Simulation summary

## cubic copper in Fm-3m, decohesion at a (111) layer of silver atoms substituting for copper, Γ_Ag = 2.01 nm⁻² (1 per 9 primitive 2D cells), cell charge q = 0, cleaved between atomic planes spaced by 2.06 Å
PBEsol on rescaled r2SCAN geometries results
remark: not checked against measurements
change in the work of rigid separation from the pure host value, per silver atom: -0.41 eV
ideal cleavage strength (rigid separation, estimated at the opening where the r2SCAN stress peaks): 22.8 GPa
relative change in peak traction compared with the pure crystal, estimated at the r2SCAN peak opening: -4.1 %